Simulation summary

We ran r²SCAN on Cs2 O9 Sr2 W2 (P3̄m1) and found that its magnetic moment per atom is 0.0 μB per atom.
When Co1 F1 O3 Sr2 (Cmmm) is calculated with r²SCAN, the magnetic moment per atom is 0.0 μB per atom.
We ran r2SCAN+rVV10 on Mn2FeSe3 (P63/mcm) and found that its magnetic moment per atom is 0.0 μB per atom.
We ran PBE on Ag2MgHfO4 (C2/m) and found that its magnetic moment per atom is 0.0 μB per atom.
We ran r²SCAN on Fe2TeSe3 (Pm) and found that its magnetic moment per atom is 0.0 μB per atom.
When PaRu2Ga (Fm-3m) is calculated with r²SCAN, the magnetic moment per atom is 0.0 μB per atom.
We ran r2SCAN+U on Cu1 Mn1 O4 V1 (Cmcm) and found that its magnetic moment per atom is 0.0 μB per atom.
We ran r2SCAN+rVV10 on K2CrBr4 (Cmce) (remark: the magnetic order is undecided) and found that its magnetic moment per atom is 0.6 μB per atom.
We ran r2SCAN+rVV10 on As2 Cd3 Mn3 Te3 (Imm2) (remark: the magnetic order is undecided) and found that its magnetic moment per atom is 0.5 μB per atom.
When Au1 Ba3 I3 O2 (R32) is calculated with PBE, the magnetic moment per atom is 0.0 μB per atom.
We ran PBE on Ni3 Zr1 (Pm3̄m) and found that its magnetic moment per atom is 0.0 μB per atom.
We ran r2SCAN+rVV10 on Cs2Zn3Se4 (Ibam) and found that its magnetic moment per atom is 0.0 μB per atom.